First-principles data

r2SCAN+rVV10 gives the band of the umbrella of CH3 bonded to N (mixed with the antisymmetric deformation of CH3 bonded to N; 7 modes per cell) at the reacting site after the step Hf(NMe2)4 → Hf(NMe2)3* + NMe2* on uncovered GaN(10-10) (1.0 nm² cell) (remark: the product may have lower forms) an intensity-weighted band center in the harmonic approximation of 1426 cm⁻¹ and a vibrational wavenumber in the harmonic approximation with hydrogen exchanged for deuterium of 1063 cm⁻¹.

RPBE at r2SCAN's lattice gives a defect pair of a carbon-on-silicon antisite and a carbon-on-silicon antisite in 3C-silicon carbide in F-43m (3C polytype, charge +1, Cs symmetry, local vibrational mode: the highest of 5) (remark: may lie within the host's longitudinal optical band) a wave number within the harmonic approximation of 987 cm⁻¹.

rev-vdW-DF2 gives the band of the C-C stretch of CH3 bonded to C (mixed with the rock of CH3 bonded to C; bend of CH bonded to two C and Ru; one mode per cell) at the reacting site after the step N-H* + Ru(EtCp)(dmpd) → N-Ru(EtCp)* + Hdmpd (dmpd = 2,4-dimethylpentadienyl) on β-Si3N4(0001) with NH2 and NH coverages of 6.0 and 6.0 nm⁻² (1.5 nm² cell) (remark: such values missed their lab check in r2SCAN+rVV10; the product may have lower forms) a wave number (harmonic) of 960 cm⁻¹.

rev-vdW-DF2 predicts that the band of the bend of OH bonded to two Al and Ru (the 2nd highest in wavenumber of 3 such; one mode per cell) at the reacting site after the step O-H* + Ru(EtCp)2 → O-Ru(EtCp)* + EtCpH on OH-terminated α-Al2O3(0001) with 15.3 bridging OH nm⁻² (1.4 nm² cell) (remark: such values missed their lab check in r2SCAN+rVV10; the product may have lower forms) has a wave number (harmonic) of 1028 cm⁻¹.

r2SCAN+rVV10 predicts that the band of the O-H stretch of weakly hydrogen-bonded OH bonded to Si (2 modes per cell) at the reacting site after the step Al-O-H* + HfCl4 → Al-O-HfCl3* + HCl (earlier: AlMe3 monomer binds at O-H and loses Me as CH4, then H2O replaces the grafted group's Me with OH, releasing CH4 (twice)) on α-cristobalite SiO2(101) surface with 4.9 single silanol groups per nm² (1.6 nm² cell) (remark: such values missed their lab check in r2SCAN+rVV10; the product may have lower forms) has an intensity-weighted band center in the harmonic approximation of 3765 cm⁻¹ and a vibrational wavenumber in the harmonic approximation with hydrogen exchanged for deuterium of 2742 cm⁻¹.

DFT (r2SCAN) gives Al on Hf's site next to N on O's site in HfZrO4 in Pc (polar orthorhombic phase, Hf and Zr in alternate (001) planes, charge +1, at a 3-fold site of O, C1 symmetry, local vibrational mode: the only one, mainly a stretch of O-N) (remark: its lab check passed, but had no case like this) a wave number within the harmonic approximation of 929 cm⁻¹, a harmonic frequency ω with nitrogen-15 substituted for the defect's nitrogen-14 atom of 914 cm⁻¹ and a harmonic LVM frequency with one ¹⁶O located 1.42 Å from the defect N replaced by ¹⁸O of 903 cm⁻¹.

r2SCAN+rVV10 predicts that the band of the rock of CH2 bonded to C and N (mixed with the rock of CH3 bonded to C; one mode per cell) at the reacting site after the step N-H* + Hf(NEtMe)4 → N-Hf(NEtMe)3* + HNEtMe on 2×1-reconstructed (100) face of silicon with each row consisting of identically oriented NH2–Si–Si–H dimers (1.2 nm² cell) (remark: the product may have lower forms) has a wave number (harmonic) of 784 cm⁻¹ and a vibrational wavenumber in the harmonic approximation with hydrogen exchanged for deuterium of 580 cm⁻¹.

rev-vdW-DF2 predicts that the band of the rock of CH3 bonded to C (mixed with the twist of CH2 bonded to C and Zn; wag of CH2 bonded to C and Zn; the 4th highest in wavenumber of 4 such; 2 modes per cell) at the reacting site before the step ZnEt* → Zn* + Et* (earlier: ZnEt2 dissociates at its bond to Et) on clean Ru(0001) (1.0 nm² cell) (remark: such values missed their lab check in r2SCAN+rVV10) has an intensity-weighted band center in the harmonic approximation of 910 cm⁻¹.

DFT-PBEsol gives the band of the skeletal bend at CH bonded to two C and Ir (the 4th highest in wavenumber of 4 such; 2 modes per cell) at the reacting site after the step RuCp2 → Ru(C5H5)* + C5H5* on Ir(111), with a quarter layer of O in fcc hollows (2×2) (1.0 nm² cell) (remark: such values missed their lab check in r2SCAN+rVV10; the product may have lower forms) an intensity-weighted band center in the harmonic approximation of 418 cm⁻¹.

rev-vdW-DF2 predicts that the band of the antisymmetric deformation of CH3 bonded to Si (2 modes per cell) at the reacting site before the step Cl* + SiMe3* → SiMe3Cl (earlier: SiMe3Cl dissociates at its bond to Cl) on clean Mo(110) (1.1 nm² cell) (remark: such values missed their lab check in r2SCAN+rVV10) has an intensity-weighted band center in the harmonic approximation of 1397 cm⁻¹.

RPBE gives Mo on W's site next to interstitial H in 2H-WSe2 in P63/mmc (2H polytype, at the measured lattice, charge 0, C2v symmetry, local vibrational mode: the highest of 3) a vibrational wavenumber in the harmonic approximation using a cell with 72 sites and a single k point of 1262 cm⁻¹.

hybrid DFT (HSE06) predicts that a defect pair of a substitutional oxygen impurity at the sulfur site and a substitutional oxygen impurity at the sulfur site in 2H-molybdenum disulphide (2H polytype, at the measured lattice, charge 0, D3h symmetry, local vibrational mode: the 3rd highest of 4, shared by the defect's O and O, 2-fold degenerate) (remark: may lie within the host's longitudinal optical band) has a wave number within the harmonic approximation of 502 cm⁻¹.

DFT (r2SCAN) predicts that a defect pair of a substitutional zinc impurity at the gallium site and a substitutional silicon impurity at the gallium site in zinc-blende gallium(III) phosphide in F-43m (charge 0, Cs symmetry, local vibrational mode: the 2nd highest of 3) has a wave number within the harmonic approximation of 452 cm⁻¹, a vibrational wavenumber in the harmonic approximation using a cell with 64 sites and a single k point of 452 cm⁻¹ and a harmonic frequency with the defect's ²⁸Si replaced by ³⁰Si of 444 cm⁻¹.

rev-vdW-DF2 predicts that the band of the skeletal bend at N bonded to two C and Si (mixed with the skeletal bend at SiH2 bonded to N and O; N-Si stretch of SiH2 bonded to N and O; the 2nd highest in wavenumber of 3 such; one mode per cell) at the reacting site before the step O-SiH2(NEt2)* + H2O → O-SiH2(OH)* + HNEt2 (earlier: SiH2(NEt2)2 binds at O-H and loses NEt2 as HNEt2) on a-InGaZnO4 terminated by OH at an areal density of 6.9 nm⁻² (1.2 nm² cell) (remark: such values missed their lab check in r2SCAN+rVV10; one small patch, and a learned potential made the glass) has a wave number (harmonic) of 401 cm⁻¹.

DFT (r2SCAN) predicts that a defect pair of a substitutional sodium impurity at the zinc site and a substitutional fluorine impurity at the oxygen site in B4 zinc(II) oxide (charge 0, Cs symmetry, local vibrational mode: the 2nd highest of 2, in a phonon gap) (remark: its lab check passed, but had no case like this) has a wave number within the harmonic approximation of 290 cm⁻¹.

DFT-PBEsol predicts that the band of the antisymmetric Al-N stretch of NH bonded to three Al (2 modes per cell) at the reacting site before the step O-H* + MoO2Cl2 → O-MoO2Cl* + HCl on OH/H-terminated AlN(10-10) (one OH on each surface Al, one H on each surface N) (0.9 nm² cell) (remark: less sure, as it couples to atoms that were held) has an intensity-weighted band center in the harmonic approximation of 644 cm⁻¹.

DFT (r2SCAN) predicts that a defect pair of a substitutional silicon impurity at the boron site and a substitutional carbon impurity at the arsenic site in cubic boron arsenide in F-43m (charge 0, C3v symmetry, local vibrational mode: the 2nd highest of 9, 2-fold degenerate) (remark: may lie within the host's longitudinal optical band) has a wave number within the harmonic approximation of 746 cm⁻¹ and a vibrational wavenumber in the harmonic approximation using a cell with 64 sites and a single k point of 767 cm⁻¹.

PBEsol at r2SCAN's lattice predicts that a defect pair of a substitutional phosphorus impurity at the germanium site and a substitutional gallium impurity at the silicon site in zinc-blende Si0.5Ge0.5 (an ordered alloy, charge 0, C3v symmetry, local vibrational mode: the 3rd highest of 4, mostly of atoms other than the defect's P, 2-fold degenerate, in a phonon gap) (remark: its lab check passed, but had no case like this) has a vibrational wavenumber in the harmonic approximation using a cell with 64 sites and a single k point of 265 cm⁻¹.

HSE06 at r2SCAN's lattice predicts that a defect pair of interstitial lithium and a gallium-on-arsenic antisite in cubic gallium(III) arsenide (charge 0, Cs but nearly C3v symmetry, local vibrational mode: the 2nd highest of 4) has a vibrational wavenumber in the harmonic approximation using a cell with 64 sites and a single k point of 338 cm⁻¹.

DFT (r2SCAN) predicts that a defect pair of a substitutional strontium impurity at the lanthanum site and a substitutional aluminum impurity at the lanthanum site in hexagonal lanthana in P-3m1 (charge -1, C1 but nearly Cs symmetry, local vibrational mode: the 4th highest of 4) (remark: its lab check passed, but had no case like this) has a wave number within the harmonic approximation of 616 cm⁻¹.

r2SCAN+rVV10 predicts that the band of the Hf-O stretch of O bonded to Hf and Si (mixed with the bend of SiH bonded to Hf and two O; the lower in wavenumber of 2 such; one mode per cell) at the reacting site after the step O-H* + SiH3(NSi2H6) → O-SiH3* + disilazane on HfO2(-111) (monoclinic, hydroxylated, terminal OH 2.3/nm², bridging OH 2.3/nm²) (1.3 nm² cell) (remark: such values missed their lab check in r2SCAN+rVV10; the product may have lower forms; less sure, as it couples to atoms that were held) has a wave number (harmonic) of 451 cm⁻¹ and a vibrational wavenumber in the harmonic approximation with hydrogen exchanged for deuterium of 383 cm⁻¹.

DFT-PBEsol predicts that the band of the skeletal bend at CH bonded to two C and Rh (mixed with the antisymmetric Rh-C stretch of CH bonded to two C and Rh; Rh-C stretch of CH bonded to two C and Rh; the 3rd highest in wavenumber of 3 such; one mode per cell) at the reacting site before the step C5H5* + H* → CpH (earlier: CpH dissociates at a bond to H) on bare Rh(111) (1.0 nm² cell) (remark: such values missed their lab check in r2SCAN+rVV10) has a wave number (harmonic) of 409 cm⁻¹.

HSE06 at r2SCAN's lattice predicts that a defect pair of interstitial hydrogen and a carbon interstitial in cubic diamond (carbon) (charge 0, Cs symmetry, local vibrational mode: the 2nd highest of 7, shared by the defect's C and H) has a wave number within the harmonic approximation of 1886 cm⁻¹.

PBEsol at r2SCAN's lattice predicts that a defect pair of interstitial hydrogen and a vacancy on the strontium sublattice in antiferrodistortive STO (charge -1, Cs symmetry, local vibrational mode: the 2nd highest of 2, a bend or wag of H across its bond to O) (remark: the perfect host has unstable modes in r2SCAN) has a wave number within the harmonic approximation of 844 cm⁻¹.

HSE06 at r2SCAN's lattice predicts that a defect pair of a vacancy on the nitrogen sublattice and a substitutional carbon impurity at the nitrogen site in cubic boron nitride in F-43m (charge +2, Cs symmetry, local vibrational mode: the only one, mainly a stretch of B-C) (remark: may lie within the host's longitudinal optical band) has a wave number within the harmonic approximation of 1400 cm⁻¹.

DFT-PBEsol gives the band of the antisymmetric Mo-F stretch of F bonded to Al and Mo (mixed with the motion of the slab's own bonds; 2 modes per cell) at the reacting site after the step MoF6 → MoF5* + F* on clean Al(111) (1.1 nm² cell) (remark: such values missed their lab check in r2SCAN+rVV10; the product may have lower forms; less sure, as it couples to atoms that were held) an intensity-weighted band center in the harmonic approximation of 345 cm⁻¹.